Simulation summary

| Compound | Symmetry | Case | Functional | Remark | Isotropic ¹³C hyperfine coupling constant [MHz] | ¹³C anisotropic hyperfine parameter b (A∥ = a + 2b) [MHz] | Voronoi atomic spin population ρ [electrons] |
|---|---|---|---|---|---|---|---|
| 4H-SiC | P63mc | Ti on Si's site next to interstitial N, 4H polytype, charge 0, spin 1/2, on the quasi-cubic site of Si, about Cs symmetry, nucleus: C with 4 Si at 1.85 to 1.90 Å, 3.93 Å from the atom with the most spin, mean of 2 alike | DD-PBE0 on HSE06 geometries | - | 12.4 | 2.77 | 0.025 |
| cubic diamond (C) | - | substitutional magnesium neighboring a single vacancy, charge +1, spin 3/2, about C2h symmetry, nucleus: C with 4 C at 1.49 to 1.55 Å, 1.49 Å from the atom with the most spin, mean of 2 alike | PBEsol on HSE06 geometries | a state with opposed spins is lower; the ground state is unsure; not a gapped ground state in this method | -4.21 | 0.60 | 0.004 |